Al3Ni2 [P-3m1, no. 164], F at a vacancy of Ni near Ni on Al's site, on one Al 2d site
functional: RPBE
remark: not checked against measurements
formation energy relative to that of off-center F on Al's site, at the 2d Al site: -0.44 eV

pristine Pt(111), ordered monolayer of the phosphonic acid C12H11O3P (R-PO(OH)2 → RPO3H* + ½ H2, R = biphenyl-4-yl), 4.28 molecules per square nanometre, with 2 in the computational cell
functional: optB88-vdW on rev-vdW-DF2 geometries
remark: not checked against measurements
energy change per molecule on reaction of the gas with the uncoated surface (negative if energy is released): -1.83 eV

α-quartz SiO2(0001) with 9.7 geminal silanols per nm², etch step (*O)2SiF(OH) + HF(g) + NH3(g) → (*O)SiF2(OH) + *OH + NH3(g) (HF breaking the Si-O back bond, with NH3 as the proton's relay), 1.44 nm² cell
functional: r2SCAN+rVV10
zero-point energy correction to the activation barrier, relative to the adsorbed state: -0.06 eV
zero-point vibrational energy correction to the TS energy, with separated reactants as the zero of energy: 0.17 eV
ΔE_ZPE for the reaction, from isolated reactants to isolated products: 0.09 eV

zincblende cadmium telluride, H_Te center
functional: HSE06
remark: this method missed its lab check
maximum stable charge state: 1 e
minimum stable charge state: -1 e

fluorinated wurtzite ZnO(10-10) with 11.9 F/nm², ligand transfer F* + SiF3Cl → Cl* + SiF4, which hands Cl to a top Zn atom (originally bonded to 4 F and 1 O), in-plane supercell area: 1.34 nm2
functional: RPBE//r2SCAN+rVV10
remark: not checked against measurements; other bonds change too; the surface is metastable, as it has a lower form
energy of reaction from the isolated reactants to the adsorbed products, without desorption: 0.58 eV

monoclinic hafnia [P21/c, no. 14], Hg_Hf center, charge -1, spin 1/2, about C1 symmetry, nucleus: Hf with 7 O at 2.05 to 2.26 Å, 2.08 Å from the atom with the most spin
functional: HSE06
remark: the isotropic part lacks core polarization
isotropic hyperfine coupling constant of ¹⁷⁷Hf: -15.6 MHz
¹⁷⁷Hf dipolar HFC A_dip (A∥ = A_iso + 2A_dip): 1.26 MHz

protonolysis reaction W(NH2)Cl4(g) + NH3(g) → W(NH2)2Cl3(g) + HCl(g)
functional: r2SCAN-D4//ωB97X-D3(BJ)
remark: the same calculation in ωB97M-V missed its lab check on transition metals' reaction enthalpies; strong spin-orbit coupling is left out
ΔH_r(T = 298 K): 19.2 kJ/mol

Se_N-doped cubic BN (F-43m) at 3.12% N-site occupancy (2.7×10^21 cm^-3), periodically doped with neutral impurities, r2SCAN cell parameters from before doping, excluding SOC
functional: r2SCAN
remark: not checked against measurements
ΔE_V on doping (host-core aligned): 0.153 eV
unfolded spectral weight of the valence band maximum: 89 %
Se share of the VB edge: 9.0 %
conduction-band shift ΔE_c relative to the undoped crystal, aligned at the host cores: -0.223 eV
CBM spectral weight: 98 %
Se share of the CB edge: 5.9 %